DFT results

- SrFe(SeO₄)₂ (P1̄): r2SCAN+U net spin moment 0.33 Bohr magnetons per atom
- Mn₆Zn₂CN (P4/mmm): r²SCAN net spin moment 0.58 Bohr magnetons per atom
- Rb2PbPuS4 (P2/m): r2SCAN+rVV10 net spin moment 0.00 Bohr magnetons per atom
- V₈Ga₂P (C2/m): r²SCAN net spin moment 0.00 Bohr magnetons per atom